DFT results

## indium gallium zinc oxide (R3m, rhombohedral), P_Ga center, ordered cell, defect charge +2
DFT-r2SCAN results
P displacement from the ideal lattice site: 0.06 Å

## zinc oxide, P_Zn center, net charge +3 e
DFT-r2SCAN results
P displacement from the ideal lattice site: 0.03 Å